DFT results

We ran HISS on Ra2ZnWO6 (Fm-3m) and found that its compression modulus is 142 GPa.

We ran PET-MAD-S 1.6+D3(BJ) (machine-learned potential) on Rb2CdZnAs2 (P-6m2) and found that its compression modulus is 31 GPa.

When Cs4TlI4Cl (I4) is calculated with PBEsol, the compression modulus is 11 GPa.

We ran r²SCAN on Al₄Ga₃InEu₂Ba₂ (I4mm) and found that its compression modulus is 33 GPa.

When Al₂Cu₂SeS₃ (C2) is calculated with SevenNet-0 (machine-learned potential), the compression modulus is 73 GPa.

We ran PBEsol on Cu₃CrAs₂ (P4̄m2) and found that its compression modulus is 124 GPa.

We ran MACE-MPA-0 (machine-learned potential) on PdCuIn2 (Fm-3m) and found that its compression modulus is 93 GPa.

When AlPd₅Ge (P4/mmm) is calculated with PBEsol, the compression modulus is 180 GPa.

We ran HSE06 on Sn₂KCsO₃ (C2) and found that its compression modulus is 19 GPa.

When AlB₄N₅ (R3m) is calculated with PBEsol, the compression modulus is 323 GPa.

When Rh₂LaCa (P4/mmm) is calculated with PBEsol, the compression modulus is 81 GPa.

When WSnSrO₆ (P312) is calculated with PBE0-1/3, the compression modulus is 99 GPa.